We ran r2SCAN on triclinic Re$_{4}$Al$_{11}$ [P$\bar{1}$, triclinic] and found that its states at Fermi level with spin-orbit coupling is 0.27 per eV per atom.
When orthorhombic LaPd$_{6}$Au$_{5}$ [Immm, orthorhombic] is calculated with r2SCAN, the calculated band gap is 0.0 eV.